A random mixed crystal of Y0.267Sn0.733Te [Fm-3m] was studied in r²SCAN+rVV10 (remark: The cell didn't keep the structure that is given, since its atoms moved up to 1.8 Å from their sites and it was strained by 9%, so its values are those of a distorted form), where its average Sn–Te bond length equals 3.38 Å and its average Y–Te bond length equals 3.11 Å.
the orthorhombic La4Ga6O15(100) surface [Ima2] (half a plane of O termination above La2Ga2O5, from the bulk band edges) was studied in DFT (r2SCAN), where its electron affinity equals 2.84 eV.
A vacancy on the S sublattice (V_S) in tetragonal SrBiS2F [P4/nmm] (2c lattice site at (0.25, 0.25, 0.81) in reduced coordinates) was studied in r²SCAN+rVV10 with HSE06 band edges (remark: further charges may be stable; By its imaginary polar vibration the perfect crystal would distort at 0 K, and these numbers are for the undistorted form), where its (2+/+) CTL above the VBM equals 1.22 eV, its (2+/+) CTL below the CBM equals 0.00 eV, its (+/0) CTL above the VBM equals 1.22 eV and its (+/0) CTL below the CBM equals 0.00 eV.
N migration by the vacancy mechanism in SrTiO3 [I4/mcm] (tetragonal, on O's site, paired with a vacancy of O, charge +1) was studied in hybrid DFT (HSE06) (remark: The test that the top is a first-order saddle didn't settle), where its barrier to long-range migration in three dimensions equals 1.43 eV and its energy of the highest saddle point for an impurity jump equals 1.44 eV.
the monoclinic RbV3O8(011) surface [P21/m] (O termination above O and O, from the bulk band edges) was studied in DFT (r2SCAN), where its electron affinity equals 5.39 eV.
Within hybrid DFT (HSE06), the complex formed by Al-site Mg and N-site S (Mg_Al–S_N) in AlN (aluminum nitride) is found to have a total magnetization for charge state q = +1 of 1 Bohr magnetons and a total magnetization for charge state q = 0 of 0 Bohr magnetons.
Within DFT (r2SCAN), a (100) slab of tetragonal GaVO4 (gallium vanadate) [I-4] (O termination above O and GaV, from the bulk band edges) is found to have a valence band maximum below the vacuum level of 9.01 eV.
monoclinic PdSO3 (palladium sulfite) [P21/m] was studied in r²SCAN+rVV10, where its E_form equals -0.90 eV per atom.
the orthorhombic Sn2IF3(100) surface [Cmcm] (Sn2IF3 termination above Sn2IF3) was studied in DFT (r2SCAN), where its surface formation energy equals 0.18 J/m².
monoclinic MnV5O12 [C2] was studied in DFT (r2SCAN), where its total magnetic moment per atom equals 0.44 μB/atom.
Ca-site Li (Li_Ca) in monoclinic Ca5Si2N6 [C2/m] (Wyckoff site 4h, x = 0, y = 0.24, z = 0.5, growth conditions giving the lowest defect formation energy) was studied in r²SCAN with HSE06 band edges (remark: further charges may be stable), where its energy of formation for net charge 0 with the electron chemical potential at the VBM equals 1.57 eV and its energy of formation for net charge -1 with the electron chemical potential at the VBM equals 2.12 eV.
the rhombohedral Y6MoO12(11-20) surface [R-3] (Y termination above O) was studied in DFT (r2SCAN), where its mean in-plane tensile surface stress equals 0.7 N/m.
Within DFT (r2SCAN), a small electron polaron in matlockite-type strontium fluorochloride (remark: no self-trapped carrier was found) is found to have a self-trapping energy E_ST of 0.00 eV.
Within DFT (r2SCAN), a (01-12) slab of rhombohedral Ni3S2 (nickel subsulfide) [R32] (half a plane of S termination above Ni) is found to have a shift of the outer S atoms toward the vacuum, relative to the slab midplane of -0.05 Å.
O vacancy in ZnAs2O4 [P21/c] (site 4e at 0.5 0.24 0.69) was studied in r²SCAN+rVV10 with HSE06 band edges, where its (2+/0) CTL above the VBM equals 1.93 eV, its (2+/0) CTL below the CBM equals 2.91 eV, its (0/2-) CTL above the VBM equals 3.60 eV and its (0/2-) CTL below the CBM equals 1.24 eV.
Within DFT (r2SCAN), the (100) surface of Mn5Co6Ga [Cmmm] (ending in Mn5Co6Ga over Mn5Co6Ga) is found to have a mean in-plane tensile surface stress of -1.0 N/m.
Within r²SCAN+rVV10 with HSE06 band edges, Ga-site Fe (Fe_Ga) in CuAu-type In0.5Ga0.5As is found to have a (0/-) CTL above the VBM of 0.54 eV and a (0/-) CTL below the CBM of 0.16 eV.
Within DFT (r2SCAN), the cubic CaBe13(111) surface [Fm-3c] (half a plane of Be termination above Ca and, on the other side, half a plane of Be termination above 3 Be and Be) is found to have an average surface energy of 2.41 J/m² and a tensile surface stress averaged over both faces and all in-plane directions of 0.8 N/m.
A vacancy on the Al sublattice (V_Al) in orthorhombic ordered In0.5Al0.5N [Pmc21] was studied in hybrid DFT (HSE06) (remark: further charges may be stable), where its (3+/+) CTL above the VBM equals 0.81 eV, its (3+/+) CTL below the CBM equals 1.69 eV, its (+/2-) CTL above the VBM equals 1.80 eV, its (+/2-) CTL below the CBM equals 0.70 eV, its (2-/3-) CTL above the VBM equals 2.19 eV and its (2-/3-) CTL below the CBM equals 0.32 eV.
Within r²SCAN+rVV10 with HSE06 band edges, a vacancy on the Br sublattice (V_Br) in tetragonal ThNBr (thorium nitride bromide) [P4/nmm] (remark: further charges may be stable) is found to have a number of unpaired electrons in the +1 charge state of 0.00, a number of unpaired electrons in the 0 charge state of 1 and a number of unpaired electrons in the -1 charge state of 0.00.
the orthorhombic UPtGe(001) surface [Imm2] (2 Ge termination above U) was studied in DFT (r2SCAN), where its work function equals 4.83 eV.
Within r²SCAN with HSE06 band edges, C on Sb's site in Ti2Pd2AlSb [I-42d] (in the growth that favours it most) is found to have a defect formation enthalpy with the Fermi energy at midgap of 6.33 eV.
The complex formed by a vacancy on the Ge sublattice and a vacancy on the Si sublattice (V_Ge–V_Si) in zinc blende Si0.5Ge0.5 [F-43m] (alloy in an ordered configuration) was studied in DFT (r2SCAN) (remark: v_Ge–v_Si(0) can rearrange into a lower defect; v_Ge–v_Si can rearrange into a lower defect; v_Ge(0) can rearrange into a lower defect), where its binding energy (V_Ge^0 + V_Si^0 -> (V_Ge–V_Si)^0, isolated defects minus complex) equals 1.84 eV.
La-site Zr (Zr_La) in orthorhombic SrLaAgSe2S [Cmcm] was studied in r²SCAN+rVV10 with HSE06 band edges (remark: further charges may be stable), where its ZPL energy for hole capture by the 0 charge state equals 1.71 eV, its structural relaxation energy after a defect of charge 0 captures a hole equals 0.38 eV, its mean phonon energy ħω for hole capture at q = 0 equals 19 meV, its lower bound on the Huang–Rhys factor S for hole capture in charge state 0 equals 19.6, its classical barrier ΔE_b for non-radiative hole capture in the 0 charge state equals 1.17 eV and its luminescence band maximum for radiative capture of a hole by the defect with charge 0 equals 1.33 eV.